First-principles data

Q: What does HSE give for TiOs<sub>2</sub>Ge (Fm-3m) (remark: doubtful)?
A: The theoretical band gap is 0.62 eV.

Q: What does HSE give for Sr<sub>2</sub>AgAs (R-3m) (at the lattice parameters of Sr<sub>2</sub>AgP)?
A: The theoretical band gap is 0.87 eV.

Task: estimate the DFT-LDA result for Si<sub>3</sub>Ge<sub>2</sub>Sn (P3m1) (ε = -2.4% along [0001], all other strain components zero).
Answer: density of states within about 0.2 eV of the Fermi level 0.060 states/eV per atom

Task: estimate the r2SCAN+D3(BJ)-ATM result for CaPdGaGe (R3m).
Answer: volume 20.6 Å³/atom

Q: What does GGA-PBEsol give for In5GaAsPSb4 (Cm) (+1% uniaxial strain along [100])?
A: The lowest optical phonon at the zone centre (negative if imaginary) is 30.64 cm⁻¹.

Task: estimate the r²SCAN result for ordered Sc<sub>2</sub>In<sub>0.5</sub>Al<sub>0.5</sub> (Amm2).
Answer: volume 22.2 Å³/atom

Task: estimate the r²SCAN result for ZrCuGaAl (Pmmm) (remark: without LO-TO splitting).
Answer: top optical phonon 339 cm-1

Task: estimate the MACE-MPA-0 (machine-learned potential) result for Na<sub>3</sub>TaSe<sub>4</sub> (I-42m).
Answer: lowest optical phonon at the zone centre (negative if imaginary) 30.09 cm⁻¹

Task: estimate the GGA-PBEsol result for Zr<sub>2</sub>TaN<sub>3</sub> (Immm).
Answer: volume 11.3 Å³/atom

Q: What does DFT-LDA give for ordered Hf<sub>0.5</sub>Ti<sub>0.5</sub>Ni<sub>3</sub> (Cmmm)?
A: The energy of formation is -0.48 eV/atom.

Task: estimate the r²SCAN result for β-lead dioxide (P4<sub>2</sub>/mnm) (+1.5% (110) biaxial strain, out-of-plane dimension fixed).
Answer: energy relative to the unstrained cell 7.706 meV/atom and mean in-plane stress, positive in tension 5.599 GPa

Q: What does SCAN+rVV10 give for ordered W<sub>0.5</sub>Mo<sub>0.5</sub>Te<sub>2</sub> (Cmm2)?
A: The volume is 26.0 Å³/atom.

Task: estimate the GGA-PBEsol result for BeAg2GeS4 (I-4).
Answer: hole mass (harmonic mean over directions) 0.497 m_e, shear modulus (Hill average) 24.01 GPa, Young's modulus (Hill average) 65.15 GPa, elastic constant C11 102.8 GPa and elastic constant C12 68.39 GPa

Task: estimate the TM result for Sr3AlO (Pm-3m) (on the lattice of Sr3InO).
Answer: density of states within about 0.2 eV of the Fermi level 0.958 states/eV per atom

Task: estimate the HSE result for BeZnCd<sub>2</sub>SeTe<sub>3</sub> (Amm2).
Answer: density 5.518 g/cm³, mean distance to the nearest neighbour 2.525 Å, lattice constant a 4.278 Å, lattice constant b 8.607 Å, lattice constant c 12.44 Å and mean distance from Be to its 4 nearest neighbours 2.484 Å

Q: What does MACE-MPA-0 (machine-learned potential) give for Zn<sub>5</sub>S<sub>3</sub>SeTe (R3m)?
A: The lowest optical phonon at the zone centre (negative if imaginary) is 32.56 cm⁻¹.

Q: What does HSE give for CuGa2S4 (I-4) (remark: doubtful: the run may have ended in a false, metastable or unconverged electronic or spin state)?
A: The theoretical band gap is 0.00 eV.

Task: estimate the PBEsol+DMFT result for Ru2Pt (Immm).
Answer: largest lasting moment of a d shell in the paramagnet 0.107 μB, largest instantaneous moment of a d shell 1.599 μB and mass enhancement of the quasiparticles 1.178

Q: What does PET-OMAD-S (machine-learned potential) give for Ga<sub>3</sub>AlPAs<sub>3</sub> (Pmm2) (under biaxial strain of +3% in the (001) plane)?
A: The volume is 22.7 Å³/atom.

Task: estimate the r2SCAN+rVV10 result for NbV<sub>2</sub>S<sub>6</sub> (R-3) (remark: doubtful; without LO-TO splitting).
Answer: top optical phonon 376 cm-1

Q: What does r²SCAN give for bismuth-I (under biaxial strain of +0.8% in the (11-20) plane)?
A: The density of states within about 0.2 eV of the Fermi level is 0.074 states/eV per atom, the energy relative to the unstrained cell is 0.700 meV/atom and the mean in-plane stress, positive in tension is 0.398 GPa.

Q: What does MACE-MPA-0 (machine-learned potential) give for LaZnGa<sub>3</sub> (I-4m2)?
A: The energy of formation is -0.54 eV/atom.

Task: estimate the GGA-PBEsol result for Sn3SeTe2 (P-3m1).
Answer: volume 29.3 Å³/atom

Q: What does LDA (VWN) give for dicobalt nitride (Pnnm) (+2.4% (001) biaxial strain, out-of-plane dimension fixed)?
A: The density of states within about 0.2 eV of the Fermi level is 0.928 states/eV per atom.